Simulation summary

compound; system; method; remark; result
amorphous multicomponent oxide with In, Ga and Zn cations in a mole ratio of 4:1:1; In atom (bonded to 6 O at 2.12 to 2.29 Å), pristine structure from quench run 7; HSE06 on r2SCAN geometries; "such values missed their lab check, which had only other elements; a learned potential made the glass"; C_Q (e²qQ/h) of ¹¹⁵In -191 MHz
H-containing amorphous SiOCN (11 at.% H, simulated as Si40O40N18C10H14); reaction Si-O + H2S → Si-SH + H-O of one molecule with one Si-O bond, in the final state after cleaving one typical 1.62 Å bond of a 120° Si–O–Si bridge, attacked Si center with 3 O and 1 N ligands, leaving O linked to 2 Si; r2SCAN+rVV10; "the glass is a bond-switching model; the attacked bond doesn't fully break"; "Bader effective charge of the Si being attacked 3.12 e; net Bader charge on the departing O -1.54 e; Bader effective charge of the S atom originating from the molecule -0.60 e; AIM charge on the hydrogen atom being transferred 0.68 e"